Computed values

Within DFT (PBE), TiGeO4 (space group Cmmm) (biaxial ε_∥ = -0.8%, (001) plane) is found to have a first-shell Ti bond distance (max.) of 1.994 angstrom and a strain component in the direction normal to (001) of 0.482 %.
CrTi3CN3 (space group Cm) ([001] axis strained uniaxially by -3%) was studied in r2SCAN meta-GGA, where its first-shell Ti bond distance (max.) equals 2.169 angstrom and its mean strain normal to the load axis equals 0.672 %.